DFT results

the reaction Al(CH3)I2* → AlI2* + CH3* on Al-terminated Al3Ta(110) was studied in optB88-vdW//rev-vdW-DF2 (remark: this method puts whole depositions too far uphill), where its ΔEr (each adsorbed species calculated separately) equals 0.47 eV.

Within rev-vdW-DF2, scission of surface-bound AlH(CH3)Br into surface-bound AlHBr and CH3 on the Al/Sc termination of Al3Sc(111) (remark: this method puts whole depositions too far uphill) is found to have a ΔEr (each adsorbed species calculated separately) of 0.13 eV.